[r2SCAN meta-GGA] Al2Sc (Fd-3m), unsupported (100) film with a thickness of 0.5 nm, made, 5-atomic-layer slab with two Al-terminated surfaces (remark: not checked against measurements): E − E_bulk per atom (0 K, μ of excess atoms set to that of metallic Al) = 0.590 eV/atom, surface energy per nominal area at 0 K (excess atoms referenced to Al metal) = 1.32 J m⁻²
[PBEsol on rescaled r2SCAN geometries] Nb3Al (Pm-3n), unsupported (110) film with a thickness of 0.64 nm, made, 7 atomic layers, Nb termination top and bottom, bulk-truncated d_12(Nb–Al) = 0.92 Å (remark: not checked against measurements): E − E_bulk per atom (0 K, μ of excess atoms set to that of metallic Al) = 0.723 eV/atom, surface energy per nominal area at 0 K (excess atoms referenced to Al metal) = 2.15 J m⁻²
[RPBE on rescaled r2SCAN geometries] NbAs (I41md), free-standing 2.95 nm thick (001) film, 20 atomic layers, unlike faces with the top one Nb-terminated (remark: not checked against measurements): formation energy per atom relative to the parent bulk crystal at 0 K = 0.131 eV/atom, excess energy per unit nominal surface area at 0 K = 1.71 J m⁻²
[r2SCAN meta-GGA] Ni2Al3 (P-3m1), unsupported (10-10) film with a thickness of 1.11 nm, made, 10-atomic-layer slab with two Al-terminated surfaces (remark: not checked against measurements): E − E_bulk per atom (0 K, μ of excess atoms set to that of metallic Al) = 0.242 eV/atom, surface energy per nominal area at 0 K (excess atoms referenced to Al metal) = 1.59 J m⁻²